Computed values

Al3Pd2 (P-3m1, no. 164), chemical (antisite) disorder, long-range order parameter S = 0.75, with 1 fully ordered and 0 fully disordered by r2SCAN on PBEsol geometries -> approx. Al share of PDOS(EF) 22 %, approx. Pd share of PDOS(EF) 78 %
gaseous Ta(NtBu)(NH2), name: amido(tert-butylimido)tantalum by ωB97M-V//ωB97X-D3(BJ) (remark: not checked against measurements) -> first vertical ionization energy 6.48 eV, adiabatic ionization potential 6.39 eV, EA_v 0.48 eV, adiabatic electron affinity (AEA) 0.82 eV
PtF5 (P21/c, no. 14) by optB88-vdW//rev-vdW-DF2 (remark: not checked against measurements; open d shells are described poorly without a U) -> harmonic formation enthalpy at 298 K relative to solid Pt and gaseous F2 at 1 bar -1.269 eV atom⁻¹
monoclinic HfO2 (P21/c), interstitial Mo, net spin 1 μB at charge +5 and 2 μB at charge +4 by DD-r2SCAN (remark: the spin is unsure; an unsure charge correction; such values missed their lab check) -> emission bandwidth at 0 K for electron capture by a center of charge +5 0.54 eV
gaseous Co(OH), name: hydroxocobalt by PBE0-D3(BJ)//ωB97X-D3(BJ) (remark: not checked against measurements) -> adiabatic ionization potential 7.94 eV, EA_v 1.11 eV, adiabatic electron affinity (AEA) 1.16 eV, vertical detachment energy of the anion 1.25 eV
Pb single atom on free-standing graphene with a V_C defect whose 3 nearest-neighbour atoms are substituted by N by RPBE on r2SCAN+rVV10 geometries (remark: the same calculation in r2SCAN+rVV10 missed its lab check) -> E_ads at the most favorable site, referenced to the isolated atom, positive for binding 2.96 eV, ETS − E_free atom for penetration through the sheet 2.82 eV, most favorable site energy, adatom on the perfect sheet as reference -2.98 eV, energy relative to an adatom on the pristine sheet at the transition state for passing through 2.79 eV
free-standing (110) slab of polar orthorhombic (Pca21) ZrO2 with 8 cation layers, polar axis ∥ c, adsorbate-free by one-shot HSE06 on r2SCAN+rVV10 orbitals and geometries (remark: not checked against measurements) -> surface energy (mean of both faces) 1.53 J m-2, energy difference E − Em (m: bulk monoclinic P21/c phase) 506.5 meV per cation, energy of the parent bulk crystal relative to the bulk monoclinic (P21/c) phase 62.4 meV per cation
the reaction CH3* → CH2* + H* on W(110) by rev-vdW-DF2 (remark: this method missed its lab check) -> activation energy from the adsorbed reactant 0.58 eV
amorphous InGaZnO4 (cooled at 270 K/ps), O atom (bonded to 2 In and 2 Zn; 3.59 Å from the defect) at an O vacancy holding two H (charge 0; as two H on metals; the missing O was bonded to 1 In, 1 Ga and 2 Zn; nearest metals Ga at 1.8 Å, Zn at 2.0 Å, In at 2.2 Å, Zn at 2.3 Å and In at 3.6 Å) by HSE06 on r2SCAN geometries (remark: such values missed their lab check; a learned potential made the glass) -> ¹⁷O quadrupole coupling constant (C_Q) 3.35 MHz
thermal ALD of Ir on Ir(111) from IrCl(CO)3, then Zn(C2H5)2, doses: 10 Pa for 2 s then 100 Pa for 10 s, with 5 s purges by a mean-field microkinetic model on rev-vdW-DF2 (worse than guessing on published processes) (remark: this model missed its lab check; the model has no sink for the precursor's carbon, so any that stays limits growth; whether it grows is reversed if a metal atom can join or leave the film with one halogen; no growth of Ir, with solid C favoured; that may be false, as this functional puts deposition too far uphill; not yet steady) -> net Ir growth per cycle at 100 °C 0.073 atoms/nm²
the gas-phase ligand exchange CuCl + Si2H6 → CuH + SiH3SiH2Cl by ωB97X-D3(BJ) -> Cu–Cl interatomic distance for the bond that reacts in the first reactant 2.08 angstrom, Mayer's bond order for the reacting copper-chlorine bond in the first-listed reactant 0.94, Cu partial charge in the first reactant (Hirshfeld scheme) 0.42 e, second reactant's reacting Si–H bond length 1.49 angstrom, Si–H Mayer bond order in the second reactant (reacting bond) 0.95, q_Hirshfeld(Si) at the reaction site in reactant 2 0.2 e
α-MoO3(010)-supported Ru_5 cluster (bare support), most stable structure located, not reacted with the substrate by r2SCAN+rVV10 (remark: this method missed its lab check; an atom lies within the surface; may include a change of the surface itself) -> energy cost of splitting off one atom as an isolated adatom 0.36 eV
t-Hf0.5Zr0.5O2 (110) slab in vacuum (P42/nmc, 6 cation layers), Miller indices referred to a 3.6 × 3.6 × 5.2 Å cell, alternating Hf and Zr planes, clean surface by one-shot HSE06 on r2SCAN+rVV10 orbitals and geometries (remark: not checked against measurements; it may have no barrier to the lower form; only metastable; the k-mesh can miss a band edge) -> electron affinity (EA) based on the bulk conduction band edge, averaged over the top and bottom surfaces 2.84 eV
amorphous In-Zn-O with In:Zn = 2:1, O atom (bonded to 1 In and 3 Zn; 3.28 Å from the defect) at an O vacancy (charge 0; the missing O was bonded to 2 In and 2 Zn; nearest metals In at 1.7 Å, Zn at 2.2 Å, In at 2.4 Å, Zn at 2.6 Å and Zn at 3.3 Å) by r²SCAN (remark: such values missed their lab check; a learned potential made the glass) -> ¹⁷O quadrupole coupling constant (C_Q) -2.60 MHz, asymmetry parameter of the nuclear quadrupole interaction 0.55
a-Al2O3 (7.2 OH/nm²), MoF6 adsorbed on a full inhibitor layer of (dimethylamino)trimethylsilane (bound by SiMe3(NMe2) + H* → SiC3H9* + C2H7N; 2.7 per nm²), in-plane cell area 1.11 nm² by r2SCAN+rVV10 (remark: not checked against measurements; one patch of a glass that a learned potential made; the slab has a lower form) -> molecular adsorption energy, E(surface + molecule) − E(surface) − E(molecule) -0.54 eV
amorphous In-Ga oxide (In:Ga = 1:2), Ga atom (neighbours O at 1.81, 1.94, 1.94 and 2.07 Å; nearest metal Ga at 2.91 Å; 2.08 Å from the defect) at an O vacancy (charge +1; the missing O was bonded to 3 Ga; nearest metals Ga at 2.0 Å, Ga at 2.1 Å, Ga at 2.4 Å, Ga at 2.8 Å and Ga at 3.3 Å) by r²SCAN (remark: a learned potential made the glass; this form is never the stable one in HSE06) -> s-projected atomic spin population (PAW sphere) 0.030 electrons, atomic p spin population (PAW sphere) 0.028 electrons, on-site d spin population (PAW sphere) 0.004 electrons
AlHf (Cmcm, no. 63), chlorine displaced off-center from the hafnium lattice site by r²SCAN -> Ω_rel (supercell size: 192 sites) 3.3 Å3, distance from the point-defect atom to the closest aluminum atom 2.57 angstrom, distance of the Cl defect atom from the centre of its site 1.06 angstrom
free pair of neutral rhenium and mercury atoms, lowest potential curve found, separated-atom asymptote set to zero by scalar-relativistic MP2 (remark: not checked against measurements; lacks spin-orbit coupling, which matters here; less sure, as one determinant describes the pair poorly) -> pair interaction energy at an interatomic distance of 1.6 Å 28.16 eV, pair interaction energy at an interatomic distance of 1.8 Å 13.26 eV
GaF3(01-12) surface at its five-coordinated site, reaction Ga* + 3 F* + Si(CH3)3(OCH3)(g) → Ga vacancy + GaF2(OCH3)(g) + SiF(CH3)3(g) at a top Ga atom (originally bonded to 5 F), 2.01 nm² slab cell by rev-vdW-DF2//r2SCAN+rVV10 (remark: r2SCAN+rVV10 missed its lab check on which materials etch) -> overall energy of reaction per atom etched 3.41 eV
polar Pca2_1 ZrO2(001) slab between the (0001) faces of two titanium electrodes shorted together, 8-cation-layer monodomain film, sharp interfaces, hcp Ti electrodes strained to the film lattice, P referenced to cubic fluorite by LDA on r2SCAN+rVV10 geometries (remark: the same calculation in r2SCAN+rVV10 missed its lab check; includes any change in the interface's bonding) -> n-type SBH difference between polarization states (away from minus toward the electrode) 0.05 eV
an NbOI2-type monolayer of NbOBr2, at -2% biaxial strain, relaxed from a polar start by HSE06 on r2SCAN+rVV10 geometries (remark: not checked against measurements; it has no polar well) -> calculated bandgap energy 1.83 eV
anatase cell of 8 TiO2 units in which lutetium replaces 1 of the titanium atoms and fluorine replaces 1 of the oxygen atoms, lowest arrangement found, stress-free, space group Cmm2 by r2SCAN+rVV10 (remark: not checked against measurements) -> effective coordination number of Lu 5.8, maximum lutetium offset with respect to its site in the ideal structure 0.03 angstrom, maximum oxygen offset with respect to its site in the ideal structure 0.33 angstrom, maximum fluorine offset with respect to its site in the ideal structure 0.56 angstrom
the gas-phase dissociative electron attachment e⁻ + ZrF(NMe2)2 → Zr(NMe2)2 + F⁻ by r2SCAN-D4//ωB97X-D3(BJ) (remark: not checked against measurements; a ground state's spin is unsure) -> thermochemical threshold at 0 K 3.66 eV
monoclinic Ga2O3, As interstitial defect by DD-RSH-CAM (remark: a lower state may be missing; an unsure finite-size correction; the host's gap may be too wide; this method missed its lab check) -> ε(5+/3+) − Ev 3.17 eV, Ec − ε(5+/3+) 2.58 eV
gaseous Si2, name: disilicon by ωB97M-V//ωB97X-D3(BJ) -> 2S+1 (ground state) 3
polar o-Hf0.5Zr0.5O2 with 6.25% of the cations replaced by Ce, (001) film, -1% biaxial strain, Hf15Zr15Ce2O64 SQS cell, single domain, axis 1 = long axis, axis 3 ∥ P (fluorite reference) by r²SCAN (remark: not checked against measurements) -> C44 90 GPa, C55 89 GPa, C66 131 GPa
gaseous GeOI2, name: diiodooxogermanium by ωB97M-V//ωB97X-D3(BJ) -> O(2p) character of the hole left by vertical ionisation 82 %, I(5p) character of the hole left by vertical ionisation 16 %, hole-orbital RMS radius (vertical ionisation) 1.6 angstrom
δ-TiN, vacancy-mediated Ag diffusion on the Ti sublattice, path: the lowest for long-range travel by RPBE (remark: a rival form or path lies close; not checked against measurements) -> minimum eigenvalue of ΔPij = Pij(saddle) − ⟨Pij(ground state)⟩, averaged over orientations, P being the elastic dipole tensor (positive for expansion) 1.3 eV, ΔP2 (ΔP1 ≤ ΔP2 ≤ ΔP3), principal values of the saddle-point elastic dipole minus the orientation-averaged ground-state dipole, positive = expansive 9.0 eV, largest principal value of the saddle-point elastic dipole tensor relative to the orientationally averaged ground-state dipole tensor (positive for lattice expansion) 19.4 eV
amorphous In-Ga-Zn oxide (In:Ga:Zn = 1:3:6), Zn atom (bonded to 4 O at 1.94 to 2.03 Å), defect-free, quenched sample 3 by r2SCAN with semicore states (remark: such values missed their lab check; a learned potential made the glass) -> ⁶⁷Zn quadrupolar coupling constant C_Q 14.2 MHz
clean (110) facet of Mo, reaction [C6H5O]* + MoO2Cl2 → Cl* + [C6H5O]MoO2Cl* at a full inhibitor layer of phenol (bound by phenol → C6H5O* + ½ H2; 2.6 per nm²), in-plane cell area 1.54 nm² by r2SCAN+rVV10 (remark: not checked against measurements; the top may be a constrained point on the way into the layer) -> apparent barrier (transition state vs. separated reactants) 0.19 eV
the gas-phase ion-pair formation e⁻ + InMe2(NEtMe) → InMe(NEtMe)⁺ + CH3⁻ + e⁻ by r2SCAN-D4//ωB97X-D3(BJ) (remark: not checked against measurements) -> thermochemical threshold at 0 K 8.49 eV
free pair of neutral carbon and cadmium atoms, lowest-lying state found, classical elastic scattering, repulsive part of the interaction, Cd initially at rest, vs. C lab kinetic energy by scalar-relativistic r2SCAN (remark: not checked against measurements) -> nuclear stopping cross section at 111 eV 50.1 eV Å², nuclear stopping cross section at 332 eV 87.1 eV Å², nuclear stopping cross section at 1107 eV 142 eV Å², nuclear stopping cross section at 3321 eV 185 eV Å²